Simulation summary

TiRuAl$_{2}$ (P$\bar{6}$m2) was studied in DFT-r2SCAN, where its enthalpy of formation equals -0.4 eV per atom.